Computed values

| formula | symmetry | case | method | remark | result |
|---|---|---|---|---|---|
| N₅Ta₄ | I4/m | Mn at the Ta position (MnTa) | RPBE on r²SCAN geometries | not checked against measurements | solution energy (against bulk Mn and bulk Ta) 1.88 eV |
| HfSiO4 | I41/amd | Sc on Hf's site, charge +1, spin 1, about C1 symmetry, nucleus: Hf with 8 O at 2.06 to 2.28 Å, 4.07 Å from the atom with the most spin | DFT-HSE06 | a lower, rearranged state exists; the isotropic part lacks core polarization | isotropic ¹⁷⁷Hf hyperfine coupling a -8.94 MHz; axial ¹⁷⁷Hf hyperfine coupling b (A∥ = a + 2b) -0.33 MHz |
| CuO(111) at zero adsorbate coverage | - | reaction Cu* + 2 HCl(g) + 2 NH3(g) → Cu vacancy holding 2 H + CuCl2(NH3)2(g) at a top Cu atom (originally bonded to 3 O), A = 1.39 nm² per surface cell | rev-vdW-DF2//r²SCAN+rVV10 | not checked against measurements; another spin state is close in energy; its electronic state is in doubt; r2SCAN+rVV10 distorts this crystal's cell | overall reaction energy per atom removed -2.24 eV |
| AlSc | Pm3̄m | Si at the Sc position (SiSc) | RPBE on r²SCAN geometries | not checked against measurements; may not be converged with the cell's size | solution energy (against bulk Si and bulk Sc) 1.29 eV |
| the reaction MoO2Br2* → MoO2Br* + Br* on Mo(110) precovered with 10.7 NH per nm² | - | 1.12 nm² cell | rev-vdW-DF2 | the layer rearranges into a higher form than its reference, and a lower one may exist | Mo-Br distance in the transition state (breaking bond) 3.79 Å; magnitude of the transition state's imaginary frequency (rigid slab) 29 cm-1; net Bader charge on the adsorbate in the transition state -1.86 e |
| an O vacancy near the interface of HfSiO4 on Si(001) | - | 7.1 Å into the amorphous HfSiO4 from interface 1, the upper (001) face of Si against HfSiO4, at a site bonded to 2 Hf + 1 Si, Fermi level at the VBM of Si, against O2 molecules | DFT-r2SCAN | one site in one model; a nearby site is lower; a lower state of another sort isn't counted; not converged with the cell's size; a lower structure may be missing; not checked against measurements | formation energy (charge +2) 4.85 eV |
| gas-phase reaction Ti(CH₃O)₂Br₂ + CH₃OH → Ti(CH₃O)₃Br + HBr | - | - | CCSD(T)//ωB97X-D3(BJ) | the same calculation in ωB97M-V missed its lab check on transition metals' reaction enthalpies | reaction enthalpy at 298 K 15.8 kJ/mol |
| tetragonal-phase (P4mm) PbTiO₃ (001) capacitor with a SrO-ended SrRuO₃(001) lower electrode and an Ag(001) upper electrode, shorted | - | TiO₂-ended film 17 cation planes thick, cubic perovskite SrRuO₃ and fcc Ag in-plane matched to the film, abrupt single-domain, polarization pointing down, plane numbering increasing along P | r²SCAN+rVV10 | not checked against measurements; the top electrode is strained by up to 5.0% | out-of-plane polar cation-anion offset in cation plane 13 0.25 Å; out-of-plane polar cation-anion offset in cation plane 14 0.31 Å; out-of-plane polar cation-anion offset in cation plane 15 0.23 Å; out-of-plane polar cation-anion offset in cation plane 16 0.28 Å; out-of-plane polar cation-anion offset in cation plane 17 0.18 Å |
| reaction AlH(CH₃)₂Cl* + Cu* → AlH(CH₃)Cl* + Cu(CH₃)* on Al/Cu-terminated θ-CuAl₂(101) | - | - | rev-vdW-DF2 | the saddle is only one stage's, and another may be higher; the barrier may be far too high, as the path may not begin at the reactant's lowest pose; DFT didn't follow the whole path | Al-C distance in the transition state (breaking bond) 2.77 Å; C-Cu distance in the transition state (forming bond) 2.04 Å; magnitude of the transition state's imaginary frequency (rigid slab) 138 cm-1; net Bader charge on the adsorbate in the transition state -1.62 e; zero-point correction to the forward barrier 0.02 eV |
| reaction Ru(cyclo[CH2CHCHCHCHCH])* → Ru* + cyclo[CH2CHCHCHCHCH]* on Ru(0001) precovered with 3.9 CO per nm² | - | lateral cell area: 1.02 nm² | rev-vdW-DF2 | this method puts whole depositions too far uphill | reaction energy (each species adsorbed separately) -0.46 eV |
| a regular Al-O bond near the interface of orthorhombic HfO2(100) on amorphous Al2O3 | - | 1.1 Å into the amorphous Al2O3 from interface 1, total charge 0, reaction: Al-O + H2 → Al-H + H-O | HISS + transition-state theory with a kT/h prefactor | one path at one site in one model; an end point may not be fully relaxed; may include a change elsewhere in the stack; r2SCAN's zero-point terms may not suit the hybrids; not checked against measurements | log10 of the zero-point-corrected forward rate per second (at 125 °C) 4.3; log10 of the zero-point-corrected forward rate per second (at 400 °C) 8.0; log10 of the zero-point-corrected reverse rate per second (at 125 °C) 7.5; log10 of the zero-point-corrected reverse rate per second (at 400 °C) 9.9 |
| amorphous 1:4:1 indium-gallium-zinc oxide | - | O atom (neighbours Ga at 1.83 Å (which has 4 O), Ga at 1.90 Å (5 O), Zn at 2.20 Å (5 O)), defect-free, quenched sample 4, rearranged to a lower-energy structure, broadened by 1 eV, energy axis aligned to the experimental ZnO peak | r²SCAN with half a core hole | not checked against measurements; a learned potential made the glass | peak cross-section of the O K-edge absorption (1st of 2 peaks) 1.44 Mb; peak cross-section of the O K-edge absorption (2nd of 2 peaks) 0.79 Mb |
| amorphous InGaZnO4 (cooled at 3 K/ps) | - | O atom (bonded to 2 In and 1 Ga; 3.76 Å from the defect) at an O vacancy with one H 2.2 Å away (charge -1; as H on metal; the missing O was bonded to 2 Ga and 1 Zn; the metals nearest to the vacant site are Ga at 1.6 Å, Ga at 1.6 Å, Zn at 2.1 Å, Ga at 3.2 Å and Zn at 3.4 Å) | HSE06 on r²SCAN geometries | such values missed their lab check; a learned potential made the glass; metals trap two of the electrons, and in HSE06 such forms are almost never as stable as charge +1 | quadrupole coupling C_Q of ¹⁷O 5.53 MHz |
| Al₂O₃ on (0001) GaN | - | Ga vacancy (charge +2; spin moment 1 μB; 3.4 Å into the GaN from the interface at the Ga face (0001) of GaN; nearest its centre are N at 0.7 Å, N at 1.7 Å and N at 1.8 Å) in a stack | PBEsol on HSE06 geometries | atoms' shifts narrowly missed their lab check; one small model of the interface; the glass has partly ordered; includes a wider rearrangement of the stack; atoms move off their sites | initial-state Ga 2p binding-energy shift caused by the defect (mean over 2 atoms 3.0 Å from the defect's centre, the higher in value of 2 sorts there) 0.71 eV; initial-state Ga 2p binding-energy shift caused by the defect (one atom 3.2 Å from the defect's centre, the 5th highest in value of 5 sorts there) -0.24 eV; initial-state Ga 2p binding-energy shift caused by the defect (one atom 3.2 Å from the defect's centre, the 4th highest in value of 5 sorts there) -0.16 eV; initial-state Ga 2p binding-energy shift caused by the defect (mean over 2 atoms 3.2 Å from the defect's centre, the 3rd highest in value of 5 sorts there) 0.32 eV; initial-state Ga 2p binding-energy shift caused by the defect (one atom 3.2 Å from the defect's centre, the 2nd highest in value of 5 sorts there) 0.47 eV; initial-state Ga 2p binding-energy shift caused by the defect (one atom 3.2 Å from the defect's centre, the highest in value of 5 sorts there) 0.91 eV |
| AlMo₃ | Pm3̄n | La at the Mo position (LaMo) | DFT-r2SCAN | not checked against measurements | solution energy (against bulk La and bulk Mo) 4.06 eV |
| O/Si₀.₅Ge₀.₅(100)-p(2×2) (buckled dimers) at 1.6 O nm⁻², from the clean surface | - | removal of one surface atom as SiO(g), A = 1.23 nm² per surface cell | RPBE//r²SCAN+rVV10 | not checked against measurements; a rebuilt layer, which a real surface needn't reach; an upper bound; one random arrangement of the alloy | removal energy (at the easiest site found, with any ligands taken from the surface) 2.86 eV |
| α-cristobalite SiO2(101) with 4.9 single silanols per nm² | - | band of the Si-O stretch of OH bonded to Hf and Si (one mode per cell) at the reacting site after the step Hf-O-H* + SiH3(NiPr2) → Hf-O-SiH3* + HNiPr2 (earlier: HfCl4 binds at O-H and loses Cl as HCl, then H2O replaces the grafted group's Cl with OH, releasing HCl (three times)), 1.6 nm² cell | r²SCAN+rVV10 | not checked against measurements; the product may have lower forms | infrared intensity (per cell, field normal to the surface) 89 km/mol |
| cation-deficient wurtzite ZnO with 6.25% of cation sites vacant to compensate Y on 12.5% of cation sites | - | no applied stress, one SQS realization with cell contents Zn₃₉Y₆O₄₈ | DFT (LDA) | not checked against measurements | longitudinal sound speed along c at open circuit 6.13 km/s |
| fluorine diffusing along a symmetric Σ3 (112)[11̄0] tilt boundary in FCC rhodium | - | - | DFT-PBEsol | the same calculation in r2SCAN missed its lab check | segregation energy from its most stable site in bulk Rh (negative if bound) -1.03 eV |
| amorphous 2:1:3 indium-gallium-zinc oxide | - | Ga atom (bonded to 4 O; 3.21 Å from the defect) at an O vacancy (charge +2; the missing O was bonded to 1 Ga and 3 Zn; nearest metals Zn at 2.2 Å, Ga at 2.2 Å, Zn at 2.2 Å, Zn at 2.6 Å and Ga at 3.2 Å) | DFT-r2SCAN | such values missed their lab check; a learned potential made the glass; includes a lasting rearrangement of the glass; the sign means little, as η is near 1 | quadrupole coupling C_Q of ⁷¹Ga -8.9 MHz; field-gradient asymmetry η 0.90 |
| zincite (OZn) | - | Ir at the Zn position (IrZn), charge +1, spin 1, about Cs symmetry, nucleus: Ir with 5 O at 2.01 to 2.14 Å, part of the defect and with the most spin | PBEsol on HSE06 geometries | transition-metal guests' couplings missed their lab check; the orbital term is left out, and may be large; the isotropic part lacks core polarization | axial ¹⁹³Ir hyperfine coupling b (A∥ = a + 2b) -20.1 MHz |
| HfZrO4 | Pc | Al on Zr's site next to Ga on Hf's site, polar orthorhombic phase, Hf and Zr in alternate (001) planes, charge -1, spin 1/2, about C1 symmetry, nucleus: O with 1 Al at 1.98 Å, 1 Zr at 2.02 Å and 1 Hf at 2.10 Å, 2.52 Å from the atom with the most spin | DFT-HSE06 | this charge is never the stable one | isotropic ¹⁷O hyperfine coupling a -11.9 MHz; axial ¹⁷O hyperfine coupling b (A∥ = a + 2b) -9.42 MHz; quadrupole coupling eQVzz/h of ¹⁷O -1.52 MHz; field-gradient asymmetry η 0.77; net spin on the atom (in its Voronoi cell) 0.052 electrons; net s spin on the atom (in its PAW sphere) 0.002 electrons |
| aqueous cleavage of the Si-O bond of Si(OH)2-O in the ring Si(OH)2O(SiH2O)3 (a cluster model of SiO2) by HO2⁻ (keeping its O-O bond) | - | 3 additional explicit H₂O, etchant at 1 mol L⁻¹, associative reaction path | PBE0-D3(BJ)/SMD//B3LYP-D4 | this method missed its lab check | Gibbs energy of the reactant complex relative to the separated reactants (25 °C) -20.5 kJ/mol; Gibbs energy of the first transition state relative to the separated reactants (Si-O forms, 25 °C) 29.7 kJ/mol; Gibbs energy of the intermediate relative to the separated reactants (adduct, 25 °C) 9.0 kJ/mol; Gibbs energy of the second transition state relative to the separated reactants (Si-O breaks, 25 °C) 42.1 kJ/mol; Gibbs energy of the product complex relative to the separated reactants (25 °C) -6.1 kJ/mol |
| HF-modified H-Si(110) (originally one H on each top Si, 2.4 HF/nm² added) | - | recoil ejection of SiF3 from the surface, 5.433 eV of recoil energy imparted along the outward normal to the entire SiF₃ moiety, attached via 1 Si–Si bond with its Si lying 0.95 Å beneath the topmost atom, 1.25 nm² simulation cell, 0 K, single run | r²SCAN molecular dynamics | - | largest displacement in the slab (as the SiF3 comes clear) 1.47 Å |